First-principles data

Q: What does vdW-DF3-opt1 give for Ge2BiSbTe5 in R3m?
A: The formation energy is -0.1 eV per atom.

Q: What does PBEsol give for K3TlF4 in Pm-3m?
A: The formation energy is -2.4 eV per atom.

Task: estimate the MACE-MPA-0 (machine-learned potential) result for RhAg4 in I4/m.
Answer: formation energy 0.2 eV per atom

Q: What does LDA give for Li2Ba2ZrSe5 in C2/m (remark: doubtful: it includes the strain energy of another functional's geometry)?
A: The formation energy is -1.6 eV per atom.